Calculated properties

Crystal	Space group	System	Theory	Remark	Result
Nb2Fe	I4/mmm	-	PET-OMat-S (machine-learned potential)	-	volume 16 Å³/atom
I6VZr	P-31m	neutral Ar in an interstitial position, 24 atoms/cell	r2SCAN+D3(BJ)	not the ground state	maximum displacement of a host atom from its unrelaxed position 0.263 Å
Ca3N8Ta3Zr	R-3m	neutral Ca-site vacancy, 30 atoms/cell	r2SCAN+SOC	-	density of states N(E) averaged over approximately EF ± 0.4 eV 0.010 states/eV per atom
GaMg2MnN4	Pmn21	neutral N-site vacancy (site 2 of 3), vs. pure elements, 32 atoms/cell	r2SCAN	-	E_form 2.1 eV
Au2Ca2GaMg3	Cm	-	SevenNet-0 (machine-learned potential)	-	formation energy from the elements -0.5 eV atom⁻¹
Cd2Se5Zn3(100) surface	I-4m2	thickness t = 6.1 Å	HSE06	-	computed lowest direct bandgap 2.468 eV
MnS6TiZr2	R3	-	PBEsol+DMFT	-	largest paramagnetic-state d-shell local moment at long times 4.002 Bohr magnetons; maximum short-time (τ = 0) d-shell moment 4.101 Bohr magnetons
Ge7Sn5	P2	-	optB88-vdW	-	density of states N(E) averaged over approximately EF ± 0.4 eV 0.086 states/eV per atom
BaK4O12U3	Im-3m	F substitutional on O (next to 2 U), substituted fraction x = 1/24	LDA+U	-	total magnetic moment per cell 1 Bohr magnetons; maximum local spin moment 0.395 Bohr magnetons
CsCl-type RuSi	Pm-3m	W substituting for Si, 1 in 16	PBEsol	-	density of states N(E) averaged over approximately EF ± 0.4 eV 0.408 states/eV per atom
Al5CoCu3	I-4m2	-	r2SCAN	doubtful; without LO-TO splitting	highest-frequency Γ mode without LO–TO splitting 349 cm⁻¹
AlAu2(110) surface	Cmc21	thickness t = 9.6 Å	PBEsol	-	density of states N(E) averaged over approximately EF ± 0.2 eV 0.263 states/eV per atom
AlAsGa4P4(100) surface	I-4m2	thickness t = 5.8 Å	PET-OMAD-S (machine-learned potential)	-	γ_surf 0.9 J/m2
Ge2Rh2U(100) surface	P4/nmm	thickness t = 8.3 Å	PET-OMat-S (machine-learned potential)	not the ground state	γ_surf 1.2 J/m2
stillwellite-type AsBBaO5	-	neutral interstitial B, 24 atoms/cell	DSH	doubtful	computed largest Eg near the Fermi energy 4.143 eV
BiHg4In2SbSr2	Cm	-	HSE06	-	computed Eg 0.0 eV
RhSb2Sr6	-	(10-10)-oriented film, thickness: approx. 8 Å, indexing: ordered cell, substitution: Na for outermost Sr	HISS+SOC	doubtful	work function 2.4 eV
SnGe5Se3TeS2	Cm	-	optB86b-vdW	doubtful: it includes the strain energy of another functional's geometry	energy relative to the composition-weighted average of SnGe5Se3Te3 and SnGe5Se3S3 in their Cm forms 5.053 meV per atom
TaMoN	Cm	(010) surface, 5.9 Å film	r2SCAN+D3(BJ)	doubtful: the cells may differ in a second way, such as a distortion that only some of them made, so their differences needn't come from the stated change	work function 3.2 eV
N2W(10-11) surface	P6422	thickness t = 7.9 Å	HISS	-	electron affinity χ 4.8 eV
GdFeO3-type O3VY(100) surface	-	thickness t = 8.4 Å	PET-OMat-S (machine-learned potential)	-	γ_surf 1.3 J/m2
AlB2-type B2Nb	-	Y substitutional on Nb, 4.17% Y substitution	r2SCAN	-	lattice parameter along the a axis 3.106 Å; unit-cell edge length c 3.348 Å; doped-site bond distance d_avg, averaged over the 12 nearest neighbours 2.494 Å; change in average atomic volume 0.984 %
Au8GeIn2(001) surface	Immm	thickness t = 11.8 Å	PET-MAD-S 1.6 (machine-learned potential)	-	γ_surf 0.9 J/m2
CuHfSc2(110) surface	P4/mmm	thickness t = 8.9 Å	HSE06	-	computed Eg 0.0 eV